First-principles data

## TaWS3Se (P3m1)
DFT (LDA) results
remark: doubtful: it includes the strain energy of another functional's geometry
enthalpy of formation: -1.06 eV atom⁻¹

## Al3B5P8 (Pmm2, #25)
DFT-r2SCAN results
remark: doubtful: it includes the strain energy of another functional's geometry
enthalpy of formation: 0.08 eV atom⁻¹

## RuIrCuAl (P4mm, #99)
DFT-PBE results
enthalpy of formation: -0.17 eV atom⁻¹

## Cd7ZnSe8 (P3m1, #156)
PBE+D3(BJ) results
remark: doubtful: it includes the strain energy of another functional's geometry
enthalpy of formation: -0.58 eV atom⁻¹